formula & symmetry & case & method & density of states within about 0.4 eV of the Fermi level [states/eV per atom] \\
\hline
ZrGe & Cmcm, No. 63 & neutral Zr vacancy defect, supercell size: 24 atoms & DFT (r2SCAN) & 0.382 \\
PdAl₂ & Pnma, No. 62 & Ge incorporated on the Al sublattice (10-fold site), 1 in every 16 substituted & rev-vdW-DF2 & 0.248 \\